DFT results

CaBiO3 [P21/c] by r²SCAN with spin–orbit coupling → valence-band spin splitting 0.00 meV, α (VB spin splitting) 0.00 eV Å, spin-splitting energy ΔE (CB) 0.00 meV, conduction band spin splitting parameter αc 0.00 eV Å